First-principles data

cubic NbFeNiGa in F-43m, cubic, neutral niobium antisite on the iron site (Nb_Fe), 32-atom cell / GGA-PBEsol (remark: doubtful) / density of states within about 0.4 eV of the Fermi level 0.820 states/eV per atom / spin polarisation near the Fermi level -3.97 % / net spin moment of the cell 6.017 μB / largest spin moment on one atom 1.185 μB
cubic FeCoNiAl in F-43m, cubic, ruthenium substituting for cobalt (Ru_Co), 1 in 8 / HSE / density of states within about 0.4 eV of the Fermi level 0.298 states/eV per atom / spin polarisation near the Fermi level -35.84 % / largest spin moment on one atom 3.501 μB
orthorhombic Cu14ZnSn in Amm2, orthorhombic / LDA / density of states within about 0.4 eV of the Fermi level 0.286 states/eV per atom
tetragonal HfNbCN in P4mm, tetragonal, phosphorus substituting for nitrogen (P_N) (site 1 of 4), 12.5% P / r²SCAN+D3(BJ)-ATM / density of states within about 0.4 eV of the Fermi level 0.332 states/eV per atom
trigonal TaWSe2Te2 in P3m1, trigonal, neutral tellurium vacancy (V_Te) (site 3 of 4), 36-atom cell / r²SCAN / density of states within about 0.4 eV of the Fermi level 0.399 states/eV per atom
Ge5Si3C6 in Cm, Al substituting for Si (site 3 of 3), 1 in 9 / GGA-PBEsol / density of states within about 0.4 eV of the Fermi level 0.154 states/eV per atom
rhombohedral Pd2AuSi4 in R-3m, rhombohedral, neutral palladium vacancy (V_Pd), 28-atom cell / vdW-DF2 / density of states within about 0.4 eV of the Fermi level 0.327 states/eV per atom
tetragonal La2AuGe in P4/mmm, tetragonal / HSE / density of states within about 0.4 eV of the Fermi level 0.651 states/eV per atom
trigonal VTiTaC3 in P3m1, trigonal, neutral carbon vacancy (Vac_C) (next to 3 Ta and 3 Ti), 24-atom cell / LDA / density of states within about 0.4 eV of the Fermi level 0.415 states/eV per atom
InAu2Sb in Pm, neutral Au vacancy (next to 2 Au, 4 In and 2 Sb), 32-atom cell / HSE / density of states within about 0.4 eV of the Fermi level 0.344 states/eV per atom
Sr3Ni4Cu4 in I-42m, Co substituting for Cu, 1 in 12 / HISS / density of states within about 0.4 eV of the Fermi level 0.199 states/eV per atom / spin polarisation near the Fermi level -6.34 % / net spin moment of the cell 2.043 μB / largest spin moment on one atom 1.881 μB
orthorhombic FeCo4PtNi6 in Immm, orthorhombic / GGA-PBEsol / density of states within about 0.4 eV of the Fermi level 1.139 states/eV per atom / spin polarisation near the Fermi level -63.93 % / largest spin moment on one atom 2.734 μB / energy of mixing from FePt5Ni6 and FeCo5Ni6 in the Immm structure 6.037 meV/atom
tetragonal SrLaNiO4 in I4mm, tetragonal, tin substituting for nickel (Sn_Ni), 1 in 5 / r²SCAN+rVV10 / density of states within about 0.4 eV of the Fermi level 0.095 states/eV per atom / spin polarisation near the Fermi level 93.95 % / net spin moment of the cell 5 μB / largest spin moment on one atom 1.141 μB
orthorhombic TiWCoPt in Pmmm, orthorhombic / TM / density of states within about 0.4 eV of the Fermi level 0.871 states/eV per atom
tetragonal Ca4MgAg5 in P4/mmm, tetragonal, cadmium substituting for magnesium (Cd_Mg), 1 in 4 / GGA-PBEsol / density of states within about 0.4 eV of the Fermi level 0.545 states/eV per atom
tetragonal VNi in P4/nmm, tetragonal, silver substituting for nickel (Ag_Ni), 1 in 16 / HSE / density of states within about 0.4 eV of the Fermi level 0.608 states/eV per atom